* K3TaSe2S2 in Fmm2: r2SCAN+rVV10 b-axis hole mass mh,b 0.84 m_0, m*h,∥c 1.3 m_0, hole effective mass along the a axis 2.8 m_0
* SrThN2 in #194: r2SCAN meta-GGA hole effective mass in the ab plane 0.79 m_0, m*h,∥c 1.1 m_0
* RbPdAsS4 in #140: r2SCAN+rVV10 hole effective mass in the ab plane 4.2 m_0, m*h,∥c 1.4 m_0
* K2AuSbCl6 in #1: r2SCAN+rVV10 hole mass 11° off the (010) normal 0.93 m_0, hole eff. mass (17° from c) 3.3 m_0, hole effective mass mh* at 13° from [100] 9.7 m_0